{"formula": "HfSiO4 with a crystalline Nb3ZrC4 overlayer, with 7 interfacial O atoms per nm²", "xc": "DFT (r2SCAN)", "remark": "a learned potential made the glass", "Φm of the separated electrode [eV]": 5.017}
{"formula": "ZrO2 with a Zr3Ir overlayer", "xc": "DFT (r2SCAN)", "remark": "a learned potential made the glass", "Φm of the separated electrode [eV]": 3.440, "unrelaxed W_sep [J m-2]": 3.787}
{"formula": "HfO2 with an IrPt overlayer", "xc": "DFT (r2SCAN)", "remark": "a learned potential made the glass", "Φm of the separated electrode [eV]": 5.275, "unrelaxed W_sep [J m-2]": 1.599}
{"formula": "Mo3Co on amorphous Al2O3", "xc": "DFT (r2SCAN)", "remark": "a learned potential made the glass", "Φm of the separated electrode [eV]": 4.019, "unrelaxed W_sep [J m-2]": 2.388}
{"formula": "HfSiO4 with a crystalline Mo3TiN4 overlayer, with 7 interfacial O atoms per nm²", "xc": "DFT (r2SCAN)", "remark": "a learned potential made the glass", "Φm of the separated electrode [eV]": 6.107}
{"formula": "ZrO2 with a Zr3Ga overlayer", "xc": "DFT (r2SCAN)", "remark": "a learned potential made the glass", "Φm of the separated electrode [eV]": 3.457, "unrelaxed W_sep [J m-2]": 3.851}
{"formula": "Al2O3 with a crystalline PtTa overlayer", "xc": "DFT (r2SCAN)", "remark": "a learned potential made the glass", "Φm of the separated electrode [eV]": 4.525, "unrelaxed W_sep [J m-2]": 3.518}
{"formula": "Al2O3 with an AlHf overlayer", "xc": "DFT (r2SCAN)", "remark": "a learned potential made the glass", "Φm of the separated electrode [eV]": 3.756, "unrelaxed W_sep [J m-2]": 2.388}
{"formula": "HfO2 with a Ni3Cd overlayer", "xc": "DFT (r2SCAN)", "remark": "a learned potential made the glass", "Φm of the separated electrode [eV]": 3.977, "unrelaxed W_sep [J m-2]": 1.022}
{"formula": "ZrO2 with a crystalline Au3V overlayer", "xc": "DFT (r2SCAN)", "remark": "a learned potential made the glass", "Φm of the separated electrode [eV]": 4.768, "unrelaxed W_sep [J m-2]": 1.573}
{"formula": "HfO2 with a crystalline Pd3Zr overlayer", "xc": "DFT (r2SCAN)", "remark": "a learned potential made the glass", "Φm of the separated electrode [eV]": 3.947, "unrelaxed W_sep [J m-2]": 3.060}
{"formula": "HfO2 with a W3N overlayer", "xc": "DFT (r2SCAN)", "remark": "a learned potential made the glass", "Φm of the separated electrode [eV]": 4.268, "unrelaxed W_sep [J m-2]": 2.462}